DFT results

We ran r2SCAN+rVV10 on the reaction O-HfCl3* + H2 → O-HfHCl2* + HCl (co-reactant's ligand exchange; following O-H* + HfCl4 → O-HfCl3* + HCl; the grafted Hf is bonded to one O and one OH of the surface) on hydroxylated α-cristobalite SiO2(101) with 4.9 single silanols per nm² (1.63 nm² surface cell) and found that its r(Hf-H), bond formed, in the product geometry is 1.84 Å.